{"compound": "surface reaction CH2NCH2_ads → CH2NCH_ads + H_ads on single-crystal Ir(111)", "method": "rev-vdW-DF2", "r(C···H) of the scissile bond in the transition structure [Å]": 1.37, "rigid-slab imaginary frequency at the first-order saddle point, given as a positive number [cm⁻¹]": 460, "transition-state net Bader charge of the adsorbate [e]": -0.11, "ΔZPE‡ (forward) [eV]": -0.12}
{"compound": "the reaction cyclo[C(C(C)(CH3))CHCHC(CH2)CHCH]* + O* → cyclo[C(C(C)(CH3))CHCC(CH2)CHCH]* + OH* on Ru(0001)", "method": "rev-vdW-DF2", "r(C···H) of the scissile bond in the transition structure [Å]": 1.56, "H–O distance in the transition state, forming bond [Å]": 1.17, "rigid-slab imaginary frequency at the first-order saddle point, given as a positive number [cm⁻¹]": 1250, "transition-state net Bader charge of the adsorbate [e]": -1.76, "ΔZPE‡ (forward) [eV]": -0.19}
{"compound": "the reaction MoH2Cp2* → MoH2(cyclo[CCHCHCHCH])(Cp)* + H* on Si-terminated tetragonal MoSi2(112) precovered with 15.7 Si per nm²", "system": "1.65 nm² cell", "method": "rev-vdW-DF2", "remark": "the barrier may be far too high, as the path may not begin at the reactant's lowest pose; the surface itself rearranges; the layer rearranges into a lower form than its reference; the search may have missed a lower arrangement of the layer; the layer is metastable", "r(C···H) of the scissile bond in the transition structure [Å]": 1.46, "rigid-slab imaginary frequency at the first-order saddle point, given as a positive number [cm⁻¹]": 1024, "transition-state net Bader charge of the adsorbate [e]": -0.77, "ΔZPE‡ (forward) [eV]": -0.28}
{"compound": "cyclo[CH2CH2CHCHCH]* → CpH* + H* on Rh(111)", "method": "rev-vdW-DF2", "remark": "the saddle is mainly another motion than the bond's breaking", "r(C···H) of the scissile bond in the transition structure [Å]": 1.16, "rigid-slab imaginary frequency at the first-order saddle point, given as a positive number [cm⁻¹]": 158, "transition-state net Bader charge of the adsorbate [e]": -0.08, "ΔZPE‡ (forward) [eV]": -0.04}